## dried amorphous SiO2, with strained, exposed Si and 1.4 free OH per nm², reaction [C4H9S]* + HfCl4 → Cl* + [C4H9S]HfCl3 at a full inhibitor layer of butanethiol (bound by BuSH → C4H9S* + H*; 0.7 per nm²), 1.45 nm² cell
r2SCAN+rVV10 results
remark: one patch of a glass that a learned potential made; the slab has a lower form
Bader charge of the reacting Si atom at the transition state: 3.21 e
Bader charge of the reacting S atom at the transition state: -0.62 e
Bader charge of the reacting Hf atom at the transition state: 2.37 e
Bader charge of the reacting Cl atom at the transition state: -0.73 e